Q: What does r2SCAN+rVV10//rev-vdW-DF2 give for the dissociation of adsorbed HCOOH into adsorbed CHOH and O on O-precovered Ru(0001) (5.9 O atoms per nm²) (periodic surface cell of 1.02 square nanometres) (remark: the same calculation in rev-vdW-DF2 missed its lab check on clean surfaces' barriers; the barrier may be too high, as the path starts above the reactants' lowest state; any barrier to entering the layer is left out)?
A: The transition-state energy referenced to the vapor-phase reactant is 0.02 eV.

Q: What does r2SCAN+rVV10//rev-vdW-DF2 give for HCOOH* → HCOO* + H* on Mo(321) already carrying 6.3 × 10¹⁴ Br adatoms/cm² (periodic surface cell of 1.11 square nanometres) (remark: the same calculation in rev-vdW-DF2 missed its lab check on clean surfaces' barriers; any barrier to entering the layer is left out)?
A: The transition-state energy referenced to the vapor-phase reactant is -0.80 eV.